compound  symmetry  system  method  calculated E_g (direct) [eV]  observed
SnSi₂O₆  #5  [100] axis strained uniaxially by +1%  LDA  3.226  -
wurtzite GaAs  P63mc  -  PBE+D3(BJ)  0.312  GaAs (cubic, F-43m): band gap = 1.4 eV (298 K)